Simulation summary

hydroxylated monoclinic (-111) HfO₂ with surface densities of 2.3 × 10¹⁴ cm⁻² terminal OH, 2.3 × 10¹⁴ cm⁻² bridging OH and 2.3 × 10¹⁴ cm⁻² H₂O, surface O atom (bonded to 2 Hf, and to Si of the adsorbate; 1.2 Å below the adsorbate-free surface's top heavy atom) beside reacted Si2Cl6 (split into Cl4Si2 (on O) and 2 × Cl (on Hf)), coverage = 0.76/nm2 by r2SCAN on r2SCAN+rVV10 geometries (remark: other products may be lower) → Bader effective charge of oxygen in the ground state -1.52 e, atoms-in-molecules (AIM) charge on O with the core vacancy present and its charge counted -0.90 e